First-principles data

Q: What does PBEsol on r2SCAN+rVV10 geometries give for an unsupported (011) nanosheet comprising 8 cationic layers of orthorhombic Pca21-Hf0.5Zr0.5O2 (polar axis c, Hf and Zr in alternate planes, at +3% biaxial strain, with 1 × (OH⁻ added on the positive face and H⁺ added on the negative face) per 40 Å² cell) (remark: not checked against measurements; rough, as the bare film leaves this phase)?
A: The formation energy per pair of surface charges from the clean film and H2O (negative when energetically favoured) is -0.836 eV.

Q: What does LDA on r2SCAN+rVV10 geometries give for an unsupported (001) nanosheet comprising 6 cationic layers of orthorhombic Pca21-ZrO2 (polar c axis, 2 HF adsorbed on each surface per 27 Å² cell, surfaces labeled by the as-cut polarization) (remark: not checked against measurements; the film left that phase as it relaxed, and what it became depends on the search; rough, as the bare film leaves this phase)?
A: The E_ads per HF on the clean slab (negative if exothermic) is -2.672 eV.

Q: What does HSE06 on r2SCAN+rVV10 geometries give for an unsupported (001) nanosheet comprising 6 cationic layers of orthorhombic Pca21-HfO2 (polar axis along c, under +1.5% biaxial strain, 1 OH⁻ adsorbed on the positive surface and 1 H⁺ on the negative surface per 27 Å² cell) (remark: not checked against measurements; rough, as the bare film leaves this phase)?
A: The formation energy per pair of surface charges from the clean film and H2O (negative when energetically favoured) is -0.466 eV.

Q: What does r2SCAN+rVV10 give for a free-standing wurtzite (P6_3mc) ZnO(0001) slab with 3 cation layers (2×2 cell, with 1 × (O²⁻ added on the positive face and O²⁻ taken off on the negative face) per 36 Å² cell) (remark: not checked against measurements; rough, as the bare film leaves this phase)?
A: The formation energy per surface charge pair, referenced to the bare film (negative values are favorable) is 2.598 eV.